an O vacancy with added 2 F near the interface of orthorhombic Hf0.5Zr0.5O2(100) on amorphous Al2O3, 0.0 Å into the amorphous Al2O3 from interface 1
functional: HSE06
remark: one site in one model
spin-only total magnetic moment of the supercell, charge state -2: 0.00 Bohr magnetons

Ga-vacancy defect near the interface of a pseudomorphically strained Al$_{0.25}$Ga$_{0.75}$N epilayer on GaN(0001), 6.1 Å into the Al0.25Ga0.75N from interface 2, the N face, (000-1), of GaN against Al0.25Ga0.75N, at a site bonded to 4 N
functional: HSE06
remark: one site in one model
spin-only total magnetic moment of the supercell, charge state 0: 3 Bohr magnetons
smallest N-N interatomic distance across the vacant site (charge state 0): 3.47 Å
highest Hirshfeld atomic spin density, on N, q = 0: 0.62 Bohr magnetons

oxygen vacancy with added NH near the interface of amorphous Al$_2$O$_3$ on β-Ga$_2$O$_3$(-201), 1.1 Å into the amorphous Al2O3 from interface 1
functional: HSE06
remark: one site in one model; the passivant doesn't stay bonded at the defect; its depth differs with its charge
spin-only total magnetic moment of the supercell, charge state +5: 1 Bohr magnetons
highest Hirshfeld atomic spin density, on N, q = +5: 0.53 Bohr magnetons

C on Si's site with added H near the interface of SiO2 on Si0.75Ge0.25(001) strained to Si, 3.5 Å into the Si0.75Ge0.25 from interface 1
functional: HSE06
remark: one site in one model
spin-only total magnetic moment of the supercell, charge state +1: 0.00 Bohr magnetons

O vacancy near the interface of orthorhombic HfO$_2$(100) on amorphous SiO$_2$, 3.0 Å into the orthorhombic HfO2 from interface 1, at a site bonded to 4 Hf
functional: HSE06
remark: one site in one model
spin-only total magnetic moment of the supercell, charge state -2: 0.00 Bohr magnetons
smallest Hf-Hf interatomic distance across the vacant site (charge state -2): 3.28 Å

a regular Si-Si bond with added 2 H near the interface of Si4O5N2 on Si(001), 0.1 Å into the amorphous Si4O5N2 from interface 2
functional: HSE06
remark: one site in one model; the passivant doesn't stay bonded at the defect; the defect moves or rebonds away from this site
spin-only total magnetic moment of the supercell, charge state +2: 0.00 Bohr magnetons

C_O-H complex near the a-HfO$_2$/a-InGaZnO$_4$ interface, 3.7 Å into the amorphous InGaZnO4 from interface 2
functional: HSE06
remark: one site in one model; the passivant doesn't stay bonded at the defect; its depth differs with its charge
spin-only total magnetic moment of the supercell, charge state +7: 0.00 Bohr magnetons

N on O's site with added H near the interface of amorphous SiO$_2$ on amorphous InGaZnO$_4$ (model 2), 3.5 Å into the amorphous InGaZnO4 from interface 2
functional: HSE06
remark: one site in one model; the passivant doesn't stay bonded at the defect
spin-only total magnetic moment of the supercell, charge state +2: 0.00 Bohr magnetons

an O vacancy near the interface of orthorhombic HfO2(100) on amorphous Al2O3, 4.6 Å into the orthorhombic HfO2 from interface 2, at a site bonded to 3 Hf
functional: HSE06
remark: one site in one model
spin-only total magnetic moment of the supercell, charge state +1: 1 Bohr magnetons
smallest Hf-Hf interatomic distance across the vacant site (charge state +1): 3.62 Å
highest Hirshfeld atomic spin density, on Hf, q = +1: 0.28 Bohr magnetons

a Se vacancy with added 2 F near the interface of amorphous Al2O3 on monolayer WSe2, 1.6 Å into the monolayer WSe2 from interface 1
functional: HSE06+D3(BJ)
remark: one site in one model; the passivant doesn't stay bonded at the defect
spin-only total magnetic moment of the supercell, charge state -3: 1 Bohr magnetons
highest Hirshfeld atomic spin density, on W, q = -3: 0.62 Bohr magnetons

carbon interstitial (C_i) in the vicinity of the Al$_2$O$_3$–4H-SiC(0001) interface, 1.1 Å into the amorphous Al2O3 from interface 1, the Si face, (0001), of 4H-SiC against Al2O3, bonded to 1 Al + 2 O at charge +2, bonded to 3 Al + 1 O at charge -2
functional: HSE06
remark: one site in one model; its depth differs with its charge
spin-only total magnetic moment of the supercell, charge state -1: 1 Bohr magnetons
minimum bond length at the C atom (C–O bond), charge state -1: 1.407 Å
intrinsic atomic orbital charge, C atom, q = -1: -0.54 e
highest Hirshfeld atomic spin density, on C, q = -1: 0.58 Bohr magnetons

interfacial N dangling bond backed by three Ga, with Cl added, in Si$_3$N$_4$ on the polar faces of Al$_{0.25}$Ga$_{0.75}$N, 1.0 Å into the Al0.25Ga0.75N from interface 2, the N face, (000-1), of Al0.25Ga0.75N against Si3N4
functional: HSE06
remark: one site in one model; the passivant also bonds to other atoms
spin-only total magnetic moment of the supercell, charge state 0: 0.00 Bohr magnetons
minimum bond length at the Cl atom (Cl–N bond), charge state 0: 1.736 Å
intrinsic atomic orbital charge, Cl atom, q = 0: 0.29 e

Ni on Pt's site beside a vacancy of Se in free-standing monolayer 1T-PtSe2
functional: HSE06
remark: may be a broken-symmetry spin state; such sites, shapes and spins missed their lab check
spin magnetic moment per supercell, charge state 0: 0.0 Bohr magnetons
spin magnetic moment per supercell, charge state -1: 1 Bohr magnetons
spin magnetic moment per supercell, charge state -2: 2 Bohr magnetons

near-interface V_Si at SiO$_2$/4H-SiC(1-100), 3.8 Å into the 4H-SiC from interface 2, at a site bonded to 4 C
functional: HSE06
remark: one site in one model
spin-only total magnetic moment of the supercell, charge state -3: 1 Bohr magnetons
smallest C-C interatomic distance across the vacant site (charge state -3): 3.36 Å
highest Hirshfeld atomic spin density, on C, q = -3: 0.54 Bohr magnetons

missing O atom with H added, near the boundary of amorphous ZrO$_2$ on amorphous Al$_2$O$_3$, 5.4 Å into the amorphous ZrO2 from interface 1
functional: HSE06
remark: one site in one model
spin-only total magnetic moment of the supercell, charge state +1: 0.00 Bohr magnetons
minimum bond length at the H atom (H–Zr bond), charge state +1: 2.087 Å
intrinsic atomic orbital charge, H atom, q = +1: -0.31 e

oxygen vacancy near the a-SiO$_2$/β-Ga$_2$O$_3$(-201) interface, 4.2 Å into the amorphous SiO2 from interface 2, at a site bonded to 2 Si
functional: HSE06
remark: one site in one model
spin-only total magnetic moment of the supercell, charge state +2: 0.00 Bohr magnetons
smallest Si-Si interatomic distance across the vacant site (charge state +2): 5.22 Å

a Si vacancy with added 2 H near the interface of HfO2 on Si(001), 3.1 Å into the Si from interface 1, the upper (001) face of Si against HfO2
functional: HSE06
remark: one site in one model
spin-only total magnetic moment of the supercell, charge state 0: 0.00 Bohr magnetons

Mn_i in amorphous Si$_2$N$_2$O, charge 0, mean over cells
functional: r2SCAN
remark: a learned potential made the glass; the guest binds to a flaw of the glass in some cells
net spin moment at the initial site of the migration path: 4.3 Bohr magnetons
d$_{NN}$(Mn) in the initial state of migration: 1.95 Å
host strain energy at the start of the migration path: 5.02 eV

Zn on Hf's site near the interface of amorphous HfO2 on amorphous InGaZn4O7, 1.9 Å into the amorphous HfO2 from interface 2, at a site bonded to 8 O
functional: HSE06
remark: one site in one model
spin-only total magnetic moment of the supercell, charge state 0: 0.00 Bohr magnetons
minimum bond length at the Zn atom (Zn–O bond), charge state 0: 1.965 Å
intrinsic atomic orbital charge, Zn atom, q = 0: 1.51 e

Pb_W in free-standing monolayer 2H-WSe$_2$
functional: HSE06
remark: the spin is unsure; such sites, shapes and spins missed their lab check
spin magnetic moment per supercell, charge state +1: 3 Bohr magnetons
spin magnetic moment per supercell, charge state 0: 2 Bohr magnetons

one F atom on suspended monolayer hexagonal BN with a 21.8° tilt boundary composed of pentagon and heptagon rings that has N–N bonds, the relaxed defect's two sides differ, and one is called the upper, at the transition state for passing through
functional: rev-vdW-DF2 on r²SCAN+rVV10 geometries
remark: bonds of the sheet break open
net spin magnetisation: 1 Bohr magnetons

extra hydrogen atom in an interstitial position near the (001) Si/SiO$_2$ boundary (atomistic model 2), 1.3 Å into the Si from interface 1, bonded to 2 Si at charge +1, bonded to 1 Si at charge -1
functional: HSE06
remark: one site in one model
spin-only total magnetic moment of the supercell, charge state 0: 1 Bohr magnetons
minimum bond length at the H atom (H–Si bond), charge state 0: 1.487 Å
intrinsic atomic orbital charge, H atom, q = 0: -0.11 e
highest Hirshfeld atomic spin density, on Si, q = 0: 0.47 Bohr magnetons

O_i near the a-Al$_2$O$_3$/a-InGa$_3$Zn$_2$O$_8$ interface, 0.2 Å into the amorphous InGa3Zn2O8 from interface 1, bonded to 1 O at charge +2, bonded to 2 Ga + 2 Zn at charge -2
functional: HSE06
remark: one site in one model
spin-only total magnetic moment of the supercell, charge state +1: 1 Bohr magnetons
shortest bond length of the O atom, to O, charge state +1: 1.296 Å
intrinsic atomic orbital charge, O atom, q = +1: -0.25 e
highest Hirshfeld atomic spin density, on O, q = +1: 0.46 Bohr magnetons

1H-MoS$_2$ monolayer (free-standing) with two nearest-possible S vacancies on opposite faces, plus one Se atom, at the transition state for passing through
functional: rev-vdW-DF2 on r²SCAN+rVV10 geometries
remark: bonds of the sheet break open
net spin magnetisation: 2 Bohr magnetons